DFT results

According to HSE06+D3(BJ), Hf2ZrSnSe8 (P2/m, monoclinic) has a density of states within about 0.4 eV of the Fermi level of 0.110 states/eV per atom.

According to v2-sregTM, AgS2 (Pa-3, cubic) has a density of states within about 0.4 eV of the Fermi level of 0.459 states/eV per atom.